We ran r²SCAN on the recoil ejection of N from the surface of bare tetragonal W2N(001), of the β-Mo2N type (kick along the outward normal to the N atom, which has 5 N-W bonds to the surface and is outermost, 1.46 nm² cell at 0 K) and found that its average N-W bond length to the surface before the kick is 2.18 angstrom, its initial Bader charge of the N recoil atom is -1.45 e and its average QTAIM charge of the W atoms directly bonded to it before the impulse is 0.73 e.